Simulation summary

B2 MgAg [Pm-3m]
functional: MS2
formation energy per atom: -0.23 eV/atom
experiment: formation enthalpy = -9.2 kcal/mol, or -0.199 eV/atom (298 K)

MoI2 (molybdenum diiodide) [Cmce, orthorhombic]
functional: r2SCAN+U+rVV10
formation energy per atom: -0.13 eV/atom
experiment: formation enthalpy = -105 kJ/mol, or -0.363 eV/atom

NbCo3 [P63mc]
functional: GGA-PBEsol
formation energy per atom: -0.13 eV/atom
experiment: NbCo3 (phase not stated): formation enthalpy = -14.1 kcal/mol (298 K)

GeS3Sn [P21/c, monoclinic]
functional: HSE06+D3
formation energy per atom: -0.46 eV/atom